First-principles data

amorphous InGaZnO4 of low density (5.24 g/cm³), In atom (bonded to 4 O; to 5 O without the defect; 2.46 Å from the defect) at an O vacancy (charge 0; the missing O was bonded to 1 In, 2 Ga and 1 Zn; nearest metals Zn at 1.7 Å, Ga at 1.8 Å, Ga at 1.9 Å, In at 2.5 Å and Zn at 3.7 Å) | LAK on r2SCAN geometries (remark: such values missed their lab check, which had only other elements; a learned potential made the glass) | quadrupole coupling constant C_Q of ¹¹⁵In 285 MHz
silicon carbide (No. 186), 4H polytype, in tension along [2-1-10], other stresses relaxed | HSE06 on r2SCAN geometries (remark: the same calculation in r2SCAN missed its lab check) | estimated ideal tensile strength σ_ideal at the r2SCAN peak-stress strain 62.1 GPa
gas-phase ion-pair formation e⁻ + GaMe(NHtBu) → GaMe⁺ + NHtBu⁻ + e⁻ | PBE0-D3(BJ)//ωB97X-D3(BJ) (remark: not checked against measurements) | thermodynamic energy threshold E_thr at 0 K 8.97 eV
third intermediate in the aqueous cleavage of the Si-Si bond of SiH2(SiH3)-SiH3 (a cluster model of silicon) by F⁻, 1 further explicit water, etchant at 1 mol/L, associative path; at this point: with the bond broken and a new group on the center | ωB97M-V/SMD//B3LYP-D4 | IAO net charge q(Si) of the central atom 0.89 e | q_IAO(leaving Si) -0.29 e
monoclinic gallium oxide, interstitial Ga, charge +1 | r2SCAN | 2-atom average of the O net atomic charge (Bader) at 3.2 Å from the defect center -1.30 e | Bader effective charge of an individual O atom at a distance of 3.4 Å from the defect center -1.31 e | 2-atom average of the Ga net atomic charge (Bader) at 3.4 Å from the defect center 2.00 e | Bader effective charge of an individual Ga atom at a distance of 3.5 Å from the defect center 2.00 e | 2-atom average of the Ga net atomic charge (Bader) at 3.7 Å from the defect center 2.00 e | Bader effective charge of an individual O atom at a distance of 4.7 Å from the defect center -1.31 e
near-interfacial V_O defect with one N atom added, a-SiO2 on a-InGaZnO4, 0.7 Å into the amorphous InGaZnO4 from interface 2 | HSE06 (remark: one site in one model; a metastable level; the glass itself may hold the carrier; this method missed its lab check) | defect level (+1/0) above EV of a-InGaZnO4 1.98 eV | defect level (0/-1) above EV of a-InGaZnO4 1.85 eV
the reaction Ni(CH2CHCH2)(Cp)* → Ni(cyclo[CCHCHCHCH])(CH2CHCH2)* + H* on Al/Ni-terminated NiAl(110) precovered with 0.6 Ni(Cp) per nm², 1.64 nm² cell | r2SCAN+rVV10//rev-vdW-DF2 (remark: the same calculation in rev-vdW-DF2 missed its lab check on clean surfaces' barriers; DFT didn't follow the whole path) | energy barrier for the surface reaction from the adsorbed initial state 0.80 eV | ETS − E(separately adsorbed products) 1.81 eV | ETS relative to the gas-phase reactant 0.03 eV
TS(VOCl3 + H2O → V(OH)2Cl3, gas-phase addition), singlet path | ωB97X-D3(BJ) | magnitude of ν_imag 1392 cm-1 | Hirshfeld charge of the first reactant fragment -0.06 e
indium gallium oxide (amorphous, 1 In per 2 Ga), Ga atom (bonded to 5 O; to 6 O without the defect; 3.71 Å from the defect) at an O vacancy (charge 0; the missing O was bonded to 1 In and 2 Ga; nearest metals Ga at 1.4 Å, Ga at 2.0 Å, In at 2.1 Å, Ga at 3.4 Å and Ga at 3.4 Å) | r2SCAN (remark: not checked against measurements; a learned potential made the glass; with the core hole its sign may differ) | initial-state chemical shift of the Ga 1s binding energy from its mean in the defect-free film 0.43 eV | initial-state gallium 1s core-electron binding energy minus that of the same atom without the defect 0.32 eV
In-substitutional Bi in freestanding ML InSe | r2SCAN+rVV10 (remark: not checked against measurements) | formation energy in the 0 charge state from solid Bi and solid In 1.81 eV
bare Ru(0001) vs. a-SiO2 (4.1 OH/nm²), initial uptake of bis(2,4-dimethylpentadienyl)ruthenium after the inhibitor acetic acid (100 Pa; a layer with a one-molecule gap in each cell wherever it stays), precursor at 10 Pa | transition-state theory on optB88-vdW//r2SCAN+rVV10 (no better than guessing on published processes) (remark: r2SCAN+rVV10 missed its lab check on sticking probabilities; first steps on ideal surfaces, not a film's selectivity; one patch of a glass that a learned potential made; the slab has a lower form; this approach missed its lab check on selectivity; uptake on Ru(0001) is rough; uptake on SiO2 may be too low) | log10 of the uptake rate ratio of Ru(0001) to SiO2 at 150 °C -2.4
TiF4(ads) + AlI2(ads) → AlFI2(ads) + TiF3(ads) on Al-terminated γ-TiAl(110) | harmonic transition-state theory on r2SCAN+rVV10//rev-vdW-DF2 (remark: the same calculation in rev-vdW-DF2 missed its lab check on barriers; the slab's lower magnetic state isn't used) | log₁₀(k1/s⁻¹), forward step, per site with θ = 1 for each adsorbed reactant, T = 200 °C 6.2 | log₁₀(k1/s⁻¹), forward step, per site with θ = 1 for each adsorbed reactant, T = 300 °C 7.4 | log₁₀(k1/s⁻¹), forward step, per site with θ = 1 for each adsorbed reactant, T = 400 °C 8.3
In_5/H:Si(100)-(2×1), each dimer atom singly H-capped, unreacted with the surface | r2SCAN+rVV10 (remark: this method missed its lab check; a larger cell may hold a lower, longer shape; rests on an intact structure that is metastable against reacting with the surface; the flat form isn't level) | energy of the heaped or upright form less the flat-lying form -0.07 eV
Cl⁻ + CHClI⁺ ion-pair channel of gas-phase CHCl2I under electron impact | CCSD(T)//ωB97X-D3(BJ) (remark: not checked against measurements) | thermodynamic energy threshold E_thr at 0 K 7.56 eV
gallium zinc oxide (amorphous, 1 Ga per 1 Zn), Zn atom (neighbours O at 1.88, 1.94 and 1.94 Å; nearest metal Ga at 2.80 Å; 2.35 Å from the defect) at an O vacancy holding one H (charge 0; as H on metal; the missing O was bonded to 1 Ga and 3 Zn; nearest metals Zn at 1.7 Å, Zn at 2.0 Å, Ga at 2.2 Å, Zn at 2.3 Å and Ga at 3.3 Å) | HSE06 on r2SCAN geometries (remark: not checked against measurements; a learned potential made the glass; the isotropic part lacks core polarization; this form is never the stable one in HSE06) | isotropic ⁶⁷Zn hyperfine coupling constant 44.9 MHz | smallest-magnitude principal value of the ⁶⁷Zn hyperfine tensor 36.2 MHz | principal ⁶⁷Zn HFCC (middle in magnitude) 42.8 MHz | largest-magnitude principal value of the ⁶⁷Zn hyperfine tensor 55.6 MHz
clean (111) facet of Cu, full inhibitor layer of (diethylamino)trimethylsilane (bound by SiMe3(NEt2) → SiC7H18N* + ½ H2), 1.48 nm² cell, 1.3 molecules per nm² | RPBE//r2SCAN+rVV10 (remark: r2SCAN+rVV10 missed its lab check on layers' densities and losses; the full layer is unfavourable at 200 °C and 100 Pa; this layer may not form) | mean reaction energy per molecule 1.63 eV | reaction energy for re-adsorption of the most weakly bound molecule 2.05 eV
amorphous SiO2 surface with an OH density of 4.1 nm⁻², reaction [CH3O3S]* + Hf(NMe2)4 → NMe2* + [CH3O3S]Hf(NMe2)3 (Hf(NMe2)4 = tetrakis(dimethylamido)hafnium) at a full inhibitor layer of methanesulfonic acid (bound by MeSO3H + OH* → CH3SO3* + H2O; 3.4 per nm²), 1.45 nm² cell, gas at 10 Pa | transition-state theory on HSE06-D3(BJ)//r2SCAN+rVV10 (remark: not checked against measurements; an unconfirmed saddle; one patch of a glass that a learned potential made; the slab has a lower form; with estimated vibrations) | Arrhenius activation energy for reaction from the adsorbed state (250 °C) 0.87 eV | log k (base 10, k in s⁻¹) for the surface reaction from the adsorbed state at 250 °C 4.8 | log10(k_rev/s⁻¹) at 250 °C -1.7 | base-10 logarithm of the reactive sticking coefficient, 250 °C -9.8
GaN (10-10) surface, otherwise clean, reaction In(CH3)3(g) + NH2* → NH(In(CH3)2)* + CH4(g) (exchange with a surface group; the two bonds swap partners) at a surface Ga atom, a neighbouring N bears H, 1.32 nm² cell | RPBE//r2SCAN+rVV10 (remark: not checked against measurements; a lower path may exist; other bonds change too) | barrier height with respect to the start of the path 2.16 eV | ΔETS with reactants at infinite separation as reference 1.36 eV | ΔE‡_rev (adsorbed products) 2.65 eV
the aqueous cleavage of the Al-O bond of [Al(OH)3-OSi(OH)3]⁻ (a cluster model of a silicate of Al) by HF, 3 further explicit waters, etchant at 1 mol/L, a path on which the metal first binds the new group | ωB97M-V/SMD//B3LYP-D4 (remark: this method missed its lab check; includes the metal's uptake of water; the metal may hold too few waters; forms with a further bridge, which can be much lower, were left out) | electronic energy of the post-reaction complex with respect to the separated reactants -91.5 kJ mol⁻¹
fifth transition state in the aqueous cleavage of the Si-N bond of Si(NH2)2F-NHSiH3 (a cluster model of silicon nitride) by F⁻, 4 further explicit waters, etchant at 1 mol/L, associative path; at this point: Si-N breaks | B3LYP-D4/C-PCM | length of the Si–N bond to the leaving group 2.668 Å | magnitude of the imaginary frequency ν‡ 107 cm-1
amorphous In-Ga-Zn oxide (In:Ga:Zn = 2:3:1), O atom (bonded to 3 Ga; 3.01 Å from the defect) at an O vacancy (charge +2; the missing O was bonded to 1 In and 2 Ga; nearest metals In at 2.1 Å, Ga at 2.3 Å, Ga at 2.5 Å, Ga at 2.6 Å and Ga at 3.5 Å) | LAK on r2SCAN geometries (remark: such values missed their lab check; a learned potential made the glass) | nuclear quadrupole coupling constant C_Q of ¹⁷O 4.56 MHz
Si2Cl6 adsorbed on Si-terminated ZrSi2(021) (axes c < a < b) | optB88-vdW//rev-vdW-DF2 (remark: the same calculation in rev-vdW-DF2 missed its lab check on binding energies) | harmonic ΔG_ads at 200 °C, 10 Pa 0.62 eV | harmonic ΔG_ads at 300 °C, 10 Pa 0.88 eV | harmonic ΔG_ads at 400 °C, 10 Pa 1.13 eV
the reaction OSiO* → SiO* + O* on Al/Sc-terminated Al3Sc(111) | harmonic transition-state theory on optB88-vdW//rev-vdW-DF2 (remark: the same calculation in rev-vdW-DF2 missed its lab check on barriers) | log₁₀ of the forward rate constant kf (s⁻¹) at 200 °C 10.6 | log₁₀ of the forward rate constant kf (s⁻¹) at 300 °C 10.9 | log₁₀ of the forward rate constant kf (s⁻¹) at 400 °C 11.1 | base-10 logarithm of the per-site reverse rate constant in s⁻¹ at 300 °C and unit coverages 8.8
Mo((CH3)3CN)(N(CH3)2)(ads) → Mo(N(CH3)2)(ads) + (CH3)3CN(ads) on Mo(321) | harmonic transition-state theory on rev-vdW-DF2 (remark: this method missed its lab check on barriers) | base-10 logarithm of the per-site reverse rate constant in s⁻¹ at 300 °C and unit coverages 7.4